First-principles data

When the gas-phase reaction LaMe3 + H2O → LaMe2(OH) + CH4 is calculated with PBE0-D3(BJ), the imaginary frequency of the transition state (absolute value) is 308 cm-1, the breaking O-H bond length in the transition state is 1.088 Å, the breaking La-C bond length in the transition state is 2.591 Å, the dTS(C-H), forming bond is 1.648 Å and the dTS(La-O), forming bond is 2.469 Å. We ran PBE0-D3(BJ) on the gas-phase reaction Mo(NEtMe)4 → MoH(NEtMe)3 + MeN=CHMe and found that its imaginary frequency of the transition state (absolute value) is 606 cm-1, its breaking C-H bond length in the transition state is 1.678 Å, its breaking Mo-N bond length in the transition state is 1.961 Å and its dTS(Mo-H), forming bond is 1.719 Å. When the gas-phase reaction TaBr5 + SiH4 → TaHBr4 + SiH3Br is calculated with PBE0-D3(BJ), the imaginary frequency of the transition state (absolute value) is 239 cm-1, the breaking Si-H bond length in the transition state is 1.711 Å, the breaking Ta-Br bond length in the transition state is 2.703 Å, the dTS(Ta-H), forming bond is 1.836 Å and the dTS(Br-Si), forming bond is 2.517 Å. When the gas-phase reaction HfCp2Cl2 + HF → HfCpFCl2 + CpH is calculated with PBE0-D3(BJ), the imaginary frequency of the transition state (absolute value) is 766 cm-1, the breaking F-H bond length in the transition state is 1.233 Å, the breaking Hf-C bond length in the transition state is 3.664 Å, the dTS(C-H), forming bond is 1.323 Å and the dTS(Hf-F), forming bond is 2.068 Å. When the gas-phase reaction TiCl4 + NH3 → TiCl3(NH2) + HCl is calculated with PBE0-D3(BJ), the imaginary frequency of the transition state (absolute value) is 598 cm-1, the breaking N-H bond length in the transition state is 1.391 Å, the breaking Ti-Cl bond length in the transition state is 3.113 Å, the dTS(Cl-H), forming bond is 1.465 Å and the dTS(Ti-N), forming bond is 1.953 Å. We ran PBE0-D3(BJ) on the gas-phase reaction Ba(OtBu)2 → Ba(OH)(OtBu) + Me2C=CH2 and found that its imaginary frequency of the transition state (absolute value) is 1017 cm-1, its breaking C-H bond length in the transition state is 1.646 Å, its breaking O-C bond length in the transition state is 1.532 Å and its dTS(O-H), forming bond is 1.088 Å. We ran PBE0-D3(BJ) on the gas-phase reaction BaEt2 → BaHEt + C2H4 and found that its imaginary frequency of the transition state (absolute value) is 235 cm-1, its breaking C-H bond length in the transition state is 2.120 Å, its breaking Ba-C bond length in the transition state is 2.944 Å and its dTS(Ba-H), forming bond is 2.291 Å. We ran ωB97M-V on the gas-phase reaction NiCl2 + H2 → NiHCl + HCl and found that its imaginary frequency of the transition state (absolute value) is 582 cm-1, its transition-state H-H bond length (bond being broken) is 1.362 Å, its breaking Ni-Cl bond length in the transition state is 2.421 Å, its dTS(Cl-H), forming bond is 1.403 Å and its dTS(Ni-H), forming bond is 1.570 Å. We ran PBE0-D3(BJ) on the gas-phase reaction SiH2Cl2 → SiHCl + HCl and found that its imaginary frequency of the transition state (absolute value) is 678 cm-1, its breaking Si-H bond length in the transition state is 1.716 Å, its breaking Si-Cl bond length in the transition state is 2.564 Å and its dTS(Cl-H), forming bond is 1.491 Å. When the gas-phase reaction SbMe3 + HF → SbMe2F + CH4 is calculated with PBE0-D3(BJ), the imaginary frequency of the transition state (absolute value) is 1013 cm-1, the breaking F-H bond length in the transition state is 1.259 Å, the breaking Sb-C bond length in the transition state is 2.507 Å, the dTS(C-H), forming bond is 1.294 Å and the dTS(Sb-F), forming bond is 2.319 Å. We ran PBE0-D3(BJ) on the gas-phase reaction Al(iBu)3 + H2O → Al(iBu)2(OH) + isobutane and found that its imaginary frequency of the transition state (absolute value) is 1164 cm-1, its breaking O-H bond length in the transition state is 1.168 Å, its breaking Al-C bond length in the transition state is 2.132 Å, its dTS(C-H), forming bond is 1.519 Å and its dTS(Al-O), forming bond is 1.906 Å. When the gas-phase reaction BCl2(OiPr) → BCl2(OH) + propene is calculated with PBE0-D3(BJ), the imaginary frequency of the transition state (absolute value) is 1067 cm-1, the breaking C-H bond length in the transition state is 1.234 Å, the breaking O-C bond length in the transition state is 2.235 Å and the dTS(O-H), forming bond is 1.472 Å. When the gas-phase reaction GaMe2(OiPr) + NH3 → GaMe2(NH2) + iPrOH is calculated with PBE0-D3(BJ), the imaginary frequency of the transition state (absolute value) is 1040 cm-1, the breaking N-H bond length in the transition state is 1.337 Å, the breaking Ga-O bond length in the transition state is 2.037 Å, the dTS(O-H), forming bond is 1.182 Å and the dTS(Ga-N), forming bond is 1.992 Å. When the gas-phase reaction SnCl3(OiPr) → SnHCl3 + Me2CO is calculated with PBE0-D3(BJ), the imaginary frequency of the transition state (absolute value) is 669 cm-1, the breaking C-H bond length in the transition state is 1.743 Å, the breaking Sn-O bond length in the transition state is 2.123 Å and the dTS(Sn-H), forming bond is 1.837 Å. When the gas-phase reaction InCl2(OMe) → InHCl2 + HCHO is calculated with PBE0-D3(BJ), the imaginary frequency of the transition state (absolute value) is 624 cm-1, the breaking C-H bond length in the transition state is 1.686 Å, the breaking In-O bond length in the transition state is 2.206 Å and the dTS(In-H), forming bond is 1.839 Å. When the gas-phase reaction VF4 + H2O → VF3(OH) + HF is calculated with PBE0-D3(BJ), the imaginary frequency of the transition state (absolute value) is 806 cm-1, the breaking O-H bond length in the transition state is 1.167 Å, the breaking V-F bond length in the transition state is 2.028 Å, the dTS(F-H), forming bond is 1.188 Å and the dTS(V-O), forming bond is 1.900 Å. When the gas-phase reaction Si2H6 + NH3 → SiH2(SiH3)(NH2) + H2 is calculated with PBE0-D3(BJ), the imaginary frequency of the transition state (absolute value) is 1222 cm-1, the breaking N-H bond length in the transition state is 1.173 Å, the breaking Si-H bond length in the transition state is 1.979 Å, the H-H distance of the forming bond at the TS is 1.205 Å and the dTS(Si-N), forming bond is 1.873 Å. When the gas-phase reaction SiH3(NsBu2) + HF → SiH2F(NsBu2) + H2 is calculated with PBE0-D3(BJ), the imaginary frequency of the transition state (absolute value) is 961 cm-1, the breaking F-H bond length in the transition state is 1.246 Å, the breaking Si-H bond length in the transition state is 1.732 Å, the H-H distance of the forming bond at the TS is 0.934 Å and the dTS(Si-F), forming bond is 1.996 Å. When the gas-phase reaction BMe2(iBu) → BHMe2 + Me2C=CH2 is calculated with ωB97M-V, the imaginary frequency of the transition state (absolute value) is 357 cm-1, the breaking C-H bond length in the transition state is 1.786 Å, the breaking B-C bond length in the transition state is 1.786 Å and the dTS(B-H), forming bond is 1.240 Å. We ran PBE0-D3(BJ) on the gas-phase reaction Al(NEtMe)3 → Al(NHMe)(NEtMe)2 + C2H4 and found that its imaginary frequency of the transition state (absolute value) is 858 cm-1, its breaking C-H bond length in the transition state is 1.740 Å, its breaking N-C bond length in the transition state is 1.563 Å and its dTS(N-H), forming bond is 1.132 Å. When the gas-phase reaction Hf(OMe)4 + NH3 → Hf(NH2)(OMe)3 + MeOH is calculated with PBE0-D3(BJ), the imaginary frequency of the transition state (absolute value) is 677 cm-1, the breaking N-H bond length in the transition state is 1.387 Å, the breaking Hf-O bond length in the transition state is 2.228 Å, the dTS(O-H), forming bond is 1.126 Å and the dTS(Hf-N), forming bond is 2.232 Å. When the gas-phase reaction Zn(NHMe)2 → ZnH(NHMe) + HN=CH2 is calculated with PBE0-D3(BJ), the imaginary frequency of the transition state (absolute value) is 637 cm-1, the breaking C-H bond length in the transition state is 1.659 Å, the breaking Zn-N bond length in the transition state is 2.041 Å and the dTS(Zn-H), forming bond is 1.655 Å. We ran PBE0-D3(BJ) on the gas-phase reaction Sb(NEtMe)3 → SbH(NEtMe)2 + MeN=CHMe and found that its imaginary frequency of the transition state (absolute value) is 474 cm-1, its breaking C-H bond length in the transition state is 2.037 Å, its breaking Sb-N bond length in the transition state is 2.290 Å and its dTS(Sb-H), forming bond is 2.009 Å. When the gas-phase reaction Hf(NMe2)3(NEtMe) → HfH(NMe2)3 + MeN=CHMe is calculated with PBE0-D3(BJ), the imaginary frequency of the transition state (absolute value) is 196 cm-1, the breaking C-H bond length in the transition state is 2.178 Å, the breaking Hf-N bond length in the transition state is 2.387 Å and the dTS(Hf-H), forming bond is 1.942 Å. When the gas-phase reaction TiCp(OMe)3 + H2 → TiH(OMe)3 + CpH is calculated with PBE0-D3(BJ), the imaginary frequency of the transition state (absolute value) is 998 cm-1, the transition-state H-H bond length (bond being broken) is 1.146 Å, the breaking Ti-C bond length in the transition state is 3.123 Å, the dTS(C-H), forming bond is 1.320 Å and the dTS(Ti-H), forming bond is 1.802 Å. When the gas-phase reaction HfCp(NMe2)3 + H2O → Hf(NMe2)3(OH) + CpH is calculated with PBE0-D3(BJ), the imaginary frequency of the transition state (absolute value) is 1044 cm-1, the breaking O-H bond length in the transition state is 1.282 Å, the breaking Hf-C bond length in the transition state is 3.768 Å, the dTS(C-H), forming bond is 1.354 Å and the dTS(Hf-O), forming bond is 2.094 Å. When the gas-phase reaction V(NHMe)4 → VH(NHMe)3 + HN=CH2 is calculated with PBE0-D3(BJ), the imaginary frequency of the transition state (absolute value) is 255 cm-1, the breaking C-H bond length in the transition state is 2.346 Å, the breaking V-N bond length in the transition state is 2.347 Å and the dTS(V-H), forming bond is 1.687 Å. When the gas-phase reaction SiMe3(NHtBu) → SiMe3(NH2) + Me2C=CH2 is calculated with PBE0-D3(BJ), the imaginary frequency of the transition state (absolute value) is 787 cm-1, the breaking C-H bond length in the transition state is 1.768 Å, the breaking N-C bond length in the transition state is 1.631 Å and the dTS(N-H), forming bond is 1.110 Å. When the gas-phase reaction PH2I → PH + HI is calculated with PBE0-D3(BJ), the imaginary frequency of the transition state (absolute value) is 129 cm-1, the breaking P-H bond length in the transition state is 3.047 Å, the breaking P-I bond length in the transition state is 3.902 Å and the dTS(I-H), forming bond is 1.613 Å. When the gas-phase reaction MoI3 + SiH4 → MoHI2 + SiH3I is calculated with PBE0-D3(BJ), the imaginary frequency of the transition state (absolute value) is 217 cm-1, the breaking Si-H bond length in the transition state is 1.709 Å, the breaking Mo-I bond length in the transition state is 2.749 Å, the dTS(Mo-H), forming bond is 1.758 Å and the dTS(I-Si), forming bond is 2.870 Å. When the gas-phase reaction Ta(NtBu)(NMe2)3 + H2O → Ta(NtBu)(NMe2)2(OH) + HNMe2 is calculated with PBE0-D3(BJ), the imaginary frequency of the transition state (absolute value) is 492 cm-1, the breaking O-H bond length in the transition state is 1.107 Å, the breaking Ta-N bond length in the transition state is 2.155 Å, the dTS(N-H), forming bond is 1.420 Å and the dTS(Ta-O), forming bond is 2.294 Å. We ran PBE0-D3(BJ) on the gas-phase reaction WEt6 + H2O → WEt5(OH) + C2H6 and found that its imaginary frequency of the transition state (absolute value) is 1230 cm-1, its breaking O-H bond length in the transition state is 1.212 Å, its breaking W-C bond length in the transition state is 2.503 Å, its dTS(C-H), forming bond is 1.405 Å and its dTS(W-O), forming bond is 2.222 Å.